Computed values

1. Mg2SiO4 (space group Fd-3m), -3.6% biaxial strain in the (001) plane, other dimensions held: optB88-vdW strain energy per atom 36.06 meV atom⁻¹, average in-plane stress (tensile positive) -18.47 GPa
2. strontium calcium lead telluride Sr2CaPbTe4 (space group P2/m), under uniaxial strain of +1% in the [001] direction: DFT-PBEsol strain energy per atom 0.482 meV atom⁻¹, σ (uniaxial, tension positive) 0.453 GPa